Computed values

At the RPBE level, yttrium diffusion along the (10$\bar{1}$2)[1$\bar{2}$10] symmetric tilt grain boundary in hexagonal close-packed ruthenium (remark: the same calculation in r2SCAN missed its lab check) shows a relative stability of substitutional Y (energy above the lowest-energy Y state there) of 0.00 eV and a substitutional yttrium–ruthenium vacancy pair energy relative to the most stable yttrium state there of 0.86 eV. According to rev-vdW-DF2, SiHCl3 adsorbed on Si-terminated Mo3Si(110) precovered with 17.7 Mo per nm² (1.35 nm² cell) (remark: an adsorbed state may be short-lived; it may split as it lands) has a shortest Cl–Mo bond length between adsorbate and surface of 2.55 Å, a length of the longest Cl-Si bond within the adsorbed species of 2.12 Å and a Si-H bond length of the adsorbed species of 1.49 Å.